{"formula": "stannite-type Cu2ZnGeS4", "case": "Zn-on-Ge antisite (Zn_Ge)", "xc": "r2SCAN with HSE06 band edges", "remark": "further charges may be stable", "(2-/1-) double acceptor level above the valence band [eV]": 1.06, "(2-/1-) double acceptor level below the conduction band [eV]": 0.58}